First-principles data

Formula; Space group; Method; Enthalpy of formation [eV atom⁻¹]
AlV3O6; R3, #146; r²SCAN+rVV10; -2.84
BaPd3Zn5; Cmcm, #63; r²SCAN+rVV10; -0.43